Calculated properties

compound	symmetry	system	method	remark	result
InAl2N3	P3m1	-	r2SCAN+D4	-	mean electronic relative permittivity 5.132; long-wavelength refractive index (mean over directions) 2.265
Ca3Zn3S5Se	P3m1	-	r2SCAN+D3(BJ)	-	mean electronic relative permittivity 4.572; long-wavelength refractive index (mean over directions) 2.138; birefringence (extraordinary less ordinary index) -0.096
Ba3SrBr4I4	I4mm	-	r2SCAN	-	mean electronic relative permittivity 3.715; long-wavelength refractive index (mean over directions) 1.927; birefringence (extraordinary less ordinary index) 0.016
RbTlS	P3m1	-	PBEsol	-	mean electronic relative permittivity 5.735; long-wavelength refractive index (mean over directions) 2.395
Ba4Sn3GeO12	P1	-	r2SCAN+D3(BJ)-ATM	-	mean electronic relative permittivity 3.335; long-wavelength refractive index (mean over directions) 1.826
MgIn2GeN4	I-42m	-	PBEsol	doubtful	mean electronic relative permittivity 6.898; long-wavelength refractive index (mean over directions) 2.626
Au2Ga2S3Se	C2	-	PBEsol	doubtful	mean electronic relative permittivity 10.11; long-wavelength refractive index (mean over directions) 3.179
Al2GaBAs4	Pmm2	-	PBEsol+D4	doubtful	mean electronic relative permittivity 11.54; long-wavelength refractive index (mean over directions) 3.398
K3Sc3SeS2Te3	Cm	-	r2SCAN	-	mean electronic relative permittivity 6.593; long-wavelength refractive index (mean over directions) 2.568
Zn2Ge2P3Sb	C2	-	r2SCAN	doubtful	mean electronic relative permittivity 12.51; long-wavelength refractive index (mean over directions) 3.537
Zn2AsN3	Cmc2_1	-	r2SCAN+D4	-	mean electronic relative permittivity 5.718; long-wavelength refractive index (mean over directions) 2.391
BaHfBi2O8	C2/m	-	r2SCAN+D3(BJ)-ATM	doubtful	mean electronic relative permittivity 5.166; long-wavelength refractive index (mean over directions) 2.273
InGaAlP2As	Cm	-	PBEsol	doubtful	mean electronic relative permittivity 10.84; long-wavelength refractive index (mean over directions) 3.293
Ca4AsPF2	Pmm2	-	PBEsol	doubtful	mean electronic relative permittivity 6.717; long-wavelength refractive index (mean over directions) 2.592
lithium thioantimonate (Li3SbS4)	P-43m	+1% biaxial strain parallel to (001)	LDA	doubtful	mean electronic relative permittivity 4.613; long-wavelength refractive index (mean over directions) 2.148
InAlSe2	Cc	-	PBEsol	doubtful	mean electronic relative permittivity 10.97; long-wavelength refractive index (mean over directions) 3.312
calcium hexafluorozirconate (CaZrF6)	Cmme	-	PBEsol	-	mean electronic relative permittivity 2.573; long-wavelength refractive index (mean over directions) 1.604
CsRbK4Te2H2	I4/mmm	-	r2SCAN	-	mean electronic relative permittivity 3.624; long-wavelength refractive index (mean over directions) 1.904; birefringence (extraordinary less ordinary index) 0.004
YPb2BiO6	C2/m	fixed YPb2SbO6 cell	PBEsol	-	mean electronic relative permittivity 6.350; long-wavelength refractive index (mean over directions) 2.520
Cs3La3Te5S	Cm	-	r2SCAN	-	mean electronic relative permittivity 5.262; long-wavelength refractive index (mean over directions) 2.294
InAl2GaSb4	I-4	-	PBEsol	doubtful	mean electronic relative permittivity 14.76; long-wavelength refractive index (mean over directions) 3.842
PbSn2ZnSeS3	Cm	-	PBEsol	doubtful	mean electronic relative permittivity 13.72; long-wavelength refractive index (mean over directions) 3.704
CdHfO3	Cmcm	-	PBEsol	-	mean electronic relative permittivity 5.284; long-wavelength refractive index (mean over directions) 2.299
Mg6GeO8	Fm-3m	-	PBEsol	-	mean electronic relative permittivity 3.229; long-wavelength refractive index (mean over directions) 1.797; birefringence (extraordinary less ordinary index) 0.000
Tl2HSI	P4mm	-	PBEsol	doubtful	mean electronic relative permittivity 7.279; long-wavelength refractive index (mean over directions) 2.698
MgCdZn2Te3S	Cm	-	r2SCAN	-	mean electronic relative permittivity 6.571; long-wavelength refractive index (mean over directions) 2.563
Cs3RbH4Se4	P1	-	r2SCAN	-	mean electronic relative permittivity 2.849; long-wavelength refractive index (mean over directions) 1.688
Mg2CdZnSe2S2	Amm2	-	PBEsol	-	mean electronic relative permittivity 5.537; long-wavelength refractive index (mean over directions) 2.353
BaGe2O5	P-1	-	PBEsol	-	mean electronic relative permittivity 4.289; long-wavelength refractive index (mean over directions) 2.071
Ac4N2O3	C2/m	-	PBEsol	-	mean electronic relative permittivity 5.795; long-wavelength refractive index (mean over directions) 2.407
Ba2Bi2O2S3	C2/m	-2.25% biaxial strain in the (100) plane, other dimensions held	r2SCAN+D3(BJ)	-	mean electronic relative permittivity 6.988; long-wavelength refractive index (mean over directions) 2.643
AgZn2AlO4	I-42m	-	HLE16	-	mean electronic relative permittivity 3.146; long-wavelength refractive index (mean over directions) 1.774; birefringence (extraordinary less ordinary index) -0.026